Simulation summary

At the VASP (PBE+U) level, Mg paired with O in AlN shows a level above the valence edge of 0.1350 eV, a log10 of the hole capture coefficient of -8.14 cm³/s, a DLTS peak temperature of 83.4 K and a luminescence energy of 4.90 eV. At the VASP (mBJ) level, GaInP<sub>2</sub> with a dopant density of 3 × 10¹⁶ cm⁻³ over a thickness of 0.95 µm (remark: an upper limit) shows a log10 of the tunnelling current at breakdown of -20 A/cm². At the an optimally tuned hybrid (PBE-based) level, half-Heusler ZrIrSb shows a tuned share of exact exchange at short range of 16.3 % and a spread of the Wannier function that it's tuned on of 4.72 Å². According to our DFT code (r2SCAN), the 4H polytype of SiC containing 10^18 Al dopant atoms/cm³ after growth at 1525 °C with anion share 1 (remark: in holes, at the solubility limit) has a log10 of the doping limit per cm³ of 19.35. According to r2SCAN+rVV10, Cs2YbCl4 (space group I4/mmm) has a density of 3.97 g/cm³, an energy above competing phases of 6 meV/atom and a cohesive energy of 3.82 eV/atom. At the DFT code (PBEsol) level, Si: silicon with 4 O added and 1 Si removed, structure c05ad8 shows an energy from the start of -1.11 eV. At the DD-r2SCANH with spin-orbit coupling level, cesium hexafluoroaurate (CsAuF<sub>6</sub>) (space group #156) shows a calculated band gap of 8.12 eV. At the r2SCAN+rVV10 level, BiSb (space group R3m) shows a formation energy of -0.01 eV per atom. At the r²SCAN level, Li<sub>3</sub>(SO<sub>4</sub>)Cl (space group #129) shows a magnetic moment of 0.00 μB per atom. According to r²SCAN, the (211) surface of Ta3Sn (space group Pm-3n) has a work function of 4.01 eV. At the r2SCAN+rVV10 level, the rubidium palladium iodide Rb2PdI4 (space group P4/mmm, tetragonal) shows a calculated band gap of 1.05 eV. According to r2SCAN+rVV10, RbCdPO4 (space group P63) has a formation energy of -2.21 eV per atom. According to r²SCAN, yttrium tin germanide (YSnGe) (space group #63) has a formation energy of -0.68 eV per atom. At the PBEsol level, GaAs on Ga3InAs4 at +0% strain, cation first shows a size of the barrier's strain of 1.89 %. According to r²SCAN, the Sr-Pt-Au compound Sr<sub>2</sub>PtAu (space group #225) has a calculated band gap of 0.00 eV. At the r²SCAN level, lanthanum iridium silver germanide (LaIrAgGe<sub>2</sub>) (space group #129) shows a volume of 20.0 Å³ per atom. According to HSE06+D3, Cu<sub>2</sub>Al<sub>2</sub>SeS<sub>3</sub> (space group #35) has a formation energy of -0.90 eV per atom. At the r²SCAN level, LaYAl2O6 (space group Pmc21) shows a depth of the self-trapped hole's level of 1.69 eV and a hole self-trapping energy of 0.51 eV. At the PBEsol level, Sc<sub>2</sub>Rh<sub>4</sub>PtB<sub>2</sub>Te (space group #127) shows a density of 10.03 g/cm³ and a states at Fermi level of 0.54 per eV per atom. According to the study of a defect (r2SCAN, against HSE06's band edges), the H<sub>i</sub> defect in potassium nickel hydride (K<sub>2</sub>NiH<sub>4</sub>) (space group #139) has a defect's formation energy in mid-gap, under the growth that favours it of 0.57 eV. At the PBEsol level, diamond (111) terminated with 2/3 F and 1/3 H under −3% strain (remark: counted from the hydrogen-terminated face) shows an added surface stress of -1.51 N/m. According to r²SCAN, ErHS (space group #129) has a mean surface energy of the equilibrium shape of 0.69 J/m², a share of the equilibrium shape on its main form of face of 45 %, a flatness of the equilibrium shape of 2.16, an elongation of the equilibrium shape of 1, a sphericity of the equilibrium shape of 0.82 and a formation energy of a 5 nm particle of -1.609 eV per atom. At the r²SCAN level, the (20-21) surface plane of Mg-Au compound Mg<sub>3</sub>Au (space group #194) shows a work function of 3.35 eV. According to r2SCAN+rVV10, hafnium niobium selenide (HfNbSe) (space group #129) has a density of 9.70 g/cm³, an energy above competing phases of 15 meV/atom, a cohesive energy of 6.29 eV/atom and a states at Fermi level of 0.56 per eV per atom.